Simulation summary

r2SCAN-D4//ωB97X-D3(BJ) gives ion-pair production in the gas phase (e + TiF4(CO) → CO⁺ + TiF4⁻ + e) (remark: not checked against measurements) a thermochemical threshold at 0 K of 12.82 eV.

r2SCAN predicts that 3C-SiC (F-43m) with Bi on 6.25% of the C sites (3.0×10²¹ cm⁻³) (periodic array of neutral dopants, at the undoped r2SCAN lattice, no spin-orbit coupling) (remark: not checked against measurements) has an rms electron–defect scattering matrix element of the dopant multiplied by supercell volume Ω, for q = 1.44 Å⁻¹ at 0.00 eV from the conduction band edge of 160 eV Å³.